Formula, Case, Theory, Remark, Result
MoIr/diamond(100) Schottky junction, -, r²SCAN with HSE06 band edges, this method failed its lab check, electron barrier 4.39 eV; hole barrier 0.90 eV
SnS2/SbI3 bilayer, -, HSE06 with r²SCAN's spin-orbit shift, -, computed lower sheet's gap 2.416 eV; computed upper sheet's gap 2.457 eV
WSi2/CdS(0001) Schottky junction, -, DFT-r2SCAN, -, interface energy 1.64 J/m²
monolayer WSi2N4 on CuZn(110), -, r²SCAN+rVV10, -, unrelaxed work of separation 0.348 J/m²; spacing 3.42 Å; work function of the contact 4.859 eV; change of vacuum level on adding the sheet -0.528 eV
HfS2/WSi2N4 bilayer, -, r²SCAN+rVV10 with HSE06 band edges, this method failed a lab check: barrier for holes, hole barrier from the lower sheet into the upper 1.224 eV
"Al2O3 with a crystalline TiZrC2 metal gate, with 7 interfacial O atoms per nm²", -, r²SCAN with HSE06 band edges, a learned potential made the glass; doubtful, hole barrier 4.114 eV
NbFeSb(110)/AlInN2(100) [wurtzite (11-20)] stack, -, r²SCAN+rVV10, -, work of separation 2.25 J/m²; shortest distance across 2.06 Å; interface dipole -0.05 eV
S in place of Ge or Si at the interface of Ti5Si3(0001) on Si0.5Ge0.5(111), 1.88×10¹⁴ per cm², DFT-r2SCAN, another sort of site lies lower; a lone dopant may differ; an idealized interface; this method failed its lab check, shift of the electron barrier (doped less clean) -0.03 eV
cubic GeTe(111)/BaCu2Se2(101) stack, -, r²SCAN+rVV10, -, work of separation 0.70 J/m²; shortest distance across 2.35 Å; interface dipole 0.34 eV
TiSi2(001) [Cmcm]/CdTe(110) stack, -, r²SCAN+rVV10, -, shortest distance across 2.58 Å; interface dipole 0.19 eV
Pb(100)/CsHgF3(100) contact, -, r²SCAN+rVV10 with HSE06 band edges, this method failed a lab check: a barrier's change between two metals on one substrate, electron barrier 0.13 eV; hole barrier 2.20 eV
Ta2Te3(20-1)/SrWO4(101) contact, -, r²SCAN+rVV10 with HSE06 band edges, this method failed a lab check: a barrier's change between two metals on one substrate, electron barrier 3.81 eV; hole barrier 2.14 eV